DFT results

PBEsol on HSE06 geometries run on quartz (silica) [P3221, #154], F substitutional on O complexed with a F substitutional on O, charge +1, spin 1/2, about C1 symmetry, nucleus: F with 2 Si at 1.68 to 1.86 Å, part of the defect, 4.56 Å from the atom with the most spin (remark: this charge is never the stable one; in a test radical the isotropic part was over 25% off the all-electron value) finished: a_iso(¹⁹F) = 25.0 MHz, anisotropic ¹⁹F hyperfine constant b (A∥ = a + 2b) = 2.62 MHz
PBEsol on HSE06 geometries run on 4H-silicon carbide, vacant Si site complexed with a F substitutional on C, 4H polytype, charge +1, spin 1, on the hexagonal site of Si and the quasi-cubic site of C, about Cs symmetry, nucleus: F with 2 Si at 1.88 Å, part of the defect, 3.27 Å from the atom with the most spin (remark: rough, as it's sensitive to the k-mesh; in a test radical the isotropic part was over 25% off the all-electron value) finished: a_iso(¹⁹F) = -7.83 MHz, anisotropic ¹⁹F hyperfine constant b (A∥ = a + 2b) = -0.97 MHz